Calculated properties

clean Rh(111), C atom (in CH3; bonded to 3 H, and to 2 Rh of the surface; one of 2 alike) of reacted SiMe3(NHSiMe3) (split into C4H13NSi2 (on Rh) and 2 × CH3 (on Rh)), surface coverage 1.01 nm⁻² by r2SCAN ΔSCF on r2SCAN+rVV10 geometries (remark: not checked against measurements; other products may be lower) -> core-level C 1s binding-energy shift (relative to C bonded to 3 H and Si in gaseous SiMe3(NHSiMe3), after adding the adsorbate-free surface's work function) -0.39 eV, initial-state part of the C 1s shift (relative to C bonded to 3 H and Si in gaseous SiMe3(NHSiMe3), after adding the adsorbate-free surface's work function) 2.90 eV, final-state (screening) part of the C 1s shift (relative to C bonded to 3 H and Si in gaseous SiMe3(NHSiMe3), after adding the adsorbate-free surface's work function) -3.29 eV
dissociative (e,2e) ionization of gas-phase La(NH$_{2}$)$_{2}$ to NH$_{2}$⁺ and neutral La(NH$_{2}$) by ωB97M-V//ωB97X-D3(BJ) (remark: not checked against measurements) -> thermochemical threshold E$_{th}$(0 K) 14.90 eV